Simulation summary

Compound & Symmetry & Functional & V/N [Å³ per atom] \\
\hline
Mg(SCN)2 & C2/m & DFT-r2SCAN & 18.4 \\
barium cadmium bromide (Ba2CdBr6) & P-62m & r2SCAN+rVV10 & 29.9 \\